Simulation summary

Task: estimate the EAM (force field) result for PtNi2Cu3 (Amm2).
Answer: bulk modulus 162 GPa

Q: What does GGA-PBEsol give for CuH2OCl (Pmma)?
A: The energy of formation is -0.73 eV/atom.

Q: What does GGA-PBEsol give for FePt2Ga (I4/mmm) (-2% uniaxial strain along [001])?
A: The volume is 13.9 Å³/atom.

Task: estimate the r²SCAN result for YWF6 (#225).
Answer: volume 18.7 Å³/atom